First-principles data

Li10Ni2Pt3Sb5 (space group C2, No. 5) by r2SCAN meta-GGA -> net magnetization 0.00 Bohr magnetons per atom
Li13Co6RuO20 (space group P2) by r2SCAN+U -> volume 8.1 A^3/atom